{"compound": "CdHgZnS₃", "space_group": "No. 156", "system": "(0001) plane strained biaxially by +2%", "method": "PET-MAD-S 1.6 (machine-learned potential)", "remark": "without LO-TO splitting", "highest optical phonon frequency at Γ [cm-1]": 316}
{"compound": "8H-SiC", "space_group": "P63mc", "system": "started as P63mc (form 1)", "method": "DFT (PBEsol)", "unit-cell parameter a [Å]": 3.081, "lattice parameter c [Å]": 20.15, "theoretical density [g/cc]": 3.216, "mean nearest-neighbor separation [Å]": 1.887, "shortest Si–X distance (X any atom) [Å]": 1.886, "experiment": "a = 3.079, c = 20.147 Å (8H, 300 K); SiC (phase not stated): density = 3.16 g/cm³"}
{"compound": "LaTiO3", "space_group": "I4/mcm", "method": "SevenNet-0 (machine-learned potential)", "ΔHf [eV atom⁻¹]": -3.3}
{"compound": "Na₄Au₂SbAs", "space_group": "No. 38", "system": "(100) plane strained biaxially by +1.5%", "method": "DFT (PBEsol)", "reciprocal of the direction-averaged inverse hole effective mass [m0]": 0.300}